DFT results

intermetallic SrNiGa6 (space group P4/mmm) | DFT (r2SCAN) | E_f -0.42 eV/atom
intermetallic Ta2CrRu (space group P4/mmm) | DFT-PBEsol | E_f -0.28 eV/atom
ordered Hf0.5Ti1.5Si (space group Fmm2) | DFT (LDA) (remark: doubtful: it includes the strain energy of another functional's geometry) | E_f -0.71 eV/atom
lithium germanide (LiGe6) (space group Cmcm) | PET-OMat-S (machine-learned potential) | E_f 0.03 eV/atom